bare TiN(100), B atom (in BCl2; bonded to 2 Cl, and to N and Ti of the surface) of the adsorbed product of the step BCl3 → BCl2* + Cl*, coverage 0.86 per nm² by RPBE ΔSCF on r2SCAN+rVV10 geometries (remark: not checked against measurements; the product may have lower forms) => E_B(B 1s) + Φ(adsorbate-free surface) − E_B(B 1s of B bonded to 3 Cl in gas-phase BCl3) -6.64 eV
BN (F-43m), Mg on B's site next to interstitial H, charge -2, atom: B with 1 H at 1.16 Å and 3 N at 1.52 to 1.58 Å, 1.2 Å from the defect by HSE06 ΔSCF on r2SCAN geometries (remark: such values missed their lab check, which had only other elements) => B 1s core-electron binding energy shift (ΔCEBE) relative to the pristine lattice -2.51 eV